Computed values

crystal & space group & system & method & remark & result \\
\hline
gallium(II) sulfide & - & Si$_\text{Ga}$ in a sheet, 1 out of 18 & GGA-PBE & - & calculated widest gap near the Fermi level 2.396 eV; calculated gap between filled and empty levels 0.000 eV \\
Ge5Si & P-3m1 & - & GFN1-xTB (tight binding) & - & calculated gap between filled and empty levels 0.000 eV \\
HfZrCl$_{8}$ & P2, #3 & - & PBE+D3(BJ) & doubtful & mean electron mass 6.75 m_e \\
strontium iodide & Pnma, #62 & (001)-oriented surface, 12.8 Å thin film & GGA-PBE & - & ionization energy 6.78 eV \\